Simulation summary

transition-state theory with Eckart tunneling on ωB97M-V//ωB97X-D3(BJ) predicts that the gas-phase insertion HfF4 + SiF2 → Hf(SiF3)F3 (remark: this method missed its lab check on rates; a lower saddle may exist; part of the path wasn't followed, so the barrier may be higher; a far lower saddle may exist; overstated, as the saddle lies below the reactants; may be far slower at low pressure; another path may be far faster) has a log10 of the reaction probability per collision (100 °C, high-pressure limit) of -3.4, a log10 of the reaction probability per collision (200 °C, high-pressure limit) of -3.5, a log10 of the reaction probability per collision (300 °C, high-pressure limit) of -3.6 and a log10 of the reaction probability per collision (400 °C, high-pressure limit) of -3.7. transition-state theory with Eckart tunneling on ωB97M-V//ωB97X-D3(BJ) gives the gas-phase ligand-exchange reaction SiH2(CH3)2 + AlH3 → SiH3CH3 + AlH2(CH3) (remark: not checked against measurements) a log10 of the reaction probability per collision (100 °C, high-pressure limit) of -16.6, a log10 of the reaction probability per collision (200 °C, high-pressure limit) of -14.0, a log10 of the reaction probability per collision (300 °C, high-pressure limit) of -12.3 and a log10 of the reaction probability per collision (400 °C, high-pressure limit) of -11.1. transition-state theory with Eckart tunneling on ωB97M-V//ωB97X-D3(BJ) gives the gas-phase protolysis MoOCl3F + HF → MoOCl2F2 + HCl (remark: this method missed its lab check on rates) a log10 of the reaction probability per collision (100 °C, high-pressure limit) of -7.7, a log10 of the reaction probability per collision (200 °C, high-pressure limit) of -7.0, a log10 of the reaction probability per collision (300 °C, high-pressure limit) of -6.5 and a log10 of the reaction probability per collision (400 °C, high-pressure limit) of -6.2. transition-state theory with Eckart tunneling on ωB97M-V//ωB97X-D3(BJ) gives the gas-phase protolysis Ir(acac)(CO)2 + (CH3)2NNH2 → Ir(CH3N(CH3)NH)(CO)2 + Hacac (Hacac: acetylacetone (enol), acac: acetylacetonate) (remark: this method missed its lab check on rates) a log10 of the reaction probability per collision (100 °C, high-pressure limit) of -14.6, a log10 of the reaction probability per collision (200 °C, high-pressure limit) of -12.9, a log10 of the reaction probability per collision (300 °C, high-pressure limit) of -11.8 and a log10 of the reaction probability per collision (400 °C, high-pressure limit) of -11.0. transition-state theory with Eckart tunneling on ωB97M-V//ωB97X-D3(BJ) gives the gas-phase protolysis W((CH3)3CN)2(N(CH3)2)2 + N2H4 → W((CH3)3CN)2(N(CH3)2)(NH2NH) + HN(CH3)2 (remark: this method missed its lab check on rates) a log10 of the reaction probability per collision (100 °C, high-pressure limit) of -11.4, a log10 of the reaction probability per collision (200 °C, high-pressure limit) of -10.5, a log10 of the reaction probability per collision (300 °C, high-pressure limit) of -9.7 and a log10 of the reaction probability per collision (400 °C, high-pressure limit) of -9.2. transition-state theory with Eckart tunneling on ωB97M-V//ωB97X-D3(BJ) gives the gas-phase ligand exchange Ru(Me-amd)2(CO)2 + BCl3 → Ru(Me-amd)Cl(CO)2 + BCl2N(C(CH3)(NCH3))(CH3) (Me-amd: N,N'-dimethylacetamidinate) (remark: not checked against measurements; overstated, as the saddle lies below the reactants) a log10 of the reaction probability per collision (100 °C, high-pressure limit) of -2.2, a log10 of the reaction probability per collision (200 °C, high-pressure limit) of -3.2, a log10 of the reaction probability per collision (300 °C, high-pressure limit) of -3.8 and a log10 of the reaction probability per collision (400 °C, high-pressure limit) of -4.1. transition-state theory with Eckart tunneling on ωB97M-V//ωB97X-D3(BJ) gives the gas-phase protolysis MoH2Cp2 + (CH3)2NNH2 → MoH(CH3N(CH3)NH)Cp2 + H2 (remark: this method missed its lab check on rates) a log10 of the reaction probability per collision (100 °C, high-pressure limit) of -42.5, a log10 of the reaction probability per collision (200 °C, high-pressure limit) of -34.8, a log10 of the reaction probability per collision (300 °C, high-pressure limit) of -29.8 and a log10 of the reaction probability per collision (400 °C, high-pressure limit) of -26.2. transition-state theory with Eckart tunneling on ωB97M-V//ωB97X-D3(BJ) predicts that the reaction of Ga(CH3)I2 with HI to form GaI3 and CH4 in the gas phase (remark: this method missed its lab check on rates) has a log10 of the reaction probability per collision (100 °C, high-pressure limit) of -12.6, a log10 of the reaction probability per collision (200 °C, high-pressure limit) of -10.9, a log10 of the reaction probability per collision (300 °C, high-pressure limit) of -9.8 and a log10 of the reaction probability per collision (400 °C, high-pressure limit) of -9.0. transition-state theory with Eckart tunneling on ωB97M-V//ωB97X-D3(BJ) gives VOCl3 + CH3 → VOCl2 + CH3Cl (abstraction, gas phase) (remark: not checked against measurements) a log10 of the reaction probability per collision (100 °C, high-pressure limit) of -5.5, a log10 of the reaction probability per collision (200 °C, high-pressure limit) of -5.0, a log10 of the reaction probability per collision (300 °C, high-pressure limit) of -4.6 and a log10 of the reaction probability per collision (400 °C, high-pressure limit) of -4.4. transition-state theory with Eckart tunneling on ωB97M-V//ωB97X-D3(BJ) gives the gas-phase ligand exchange Ir(acac)(cod) + Al(CH3)2Cl → Ir(cod)Cl + Al(acac)(CH3)2 (acac: acetylacetonate, cod: 1,5-cyclooctadiene) (remark: not checked against measurements; in ωB97M-V at 300 °C it's limited by collisions, so only an upper bound; one step's saddle wasn't found in DFT; overstated, as the saddle lies below the reactants; the pair may be trapped as a complex) a log10 of the reaction probability per collision (100 °C, high-pressure limit) of 0.0, a log10 of the reaction probability per collision (200 °C, high-pressure limit) of 0.0, a log10 of the reaction probability per collision (300 °C, high-pressure limit) of -0.2 and a log10 of the reaction probability per collision (400 °C, high-pressure limit) of -0.8. transition-state theory with Eckart tunneling on ωB97M-V//ωB97X-D3(BJ) predicts that the gas-phase addition WO2Cl2 + HCOOH → WO(HCOO)(OH)Cl2 (remark: not checked against measurements; part of the path wasn't followed, so the barrier may be higher; overstated, as the saddle lies below the reactants; may be far slower at low pressure) has a log10 of the reaction probability per collision (100 °C, high-pressure limit) of -1.9, a log10 of the reaction probability per collision (200 °C, high-pressure limit) of -2.8, a log10 of the reaction probability per collision (300 °C, high-pressure limit) of -3.4 and a log10 of the reaction probability per collision (400 °C, high-pressure limit) of -3.7. transition-state theory with Eckart tunneling on ωB97M-V//ωB97X-D3(BJ) predicts that the reaction of Pt(CH3)(NH2)(CO)2 with NH3 to form Pt(NH2)2(CO)2 and CH4 in the gas phase (remark: this method missed its lab check on rates) has a log10 of the reaction probability per collision (100 °C, high-pressure limit) of -33.7, a log10 of the reaction probability per collision (200 °C, high-pressure limit) of -27.7, a log10 of the reaction probability per collision (300 °C, high-pressure limit) of -23.7 and a log10 of the reaction probability per collision (400 °C, high-pressure limit) of -20.8.